DFT results

formula; theory; C–H distance in the transition state, breaking bond [Å]; H-O bond length in the transition state (forming bond) [Å]; ν_imag of the transition state (magnitude, slab frozen) [1/cm]; net atomic Bader charges summed over the adsorbate in the transition state [e]; zero-point energy correction to the forward activation energy [eV]
elementary step CH3NC(CH)O* + O* → CH3NC(C)O* + OH* on Ru(10-11); rev-vdW-DF2; 1.39; 1.25; 1529; -1.42; -0.14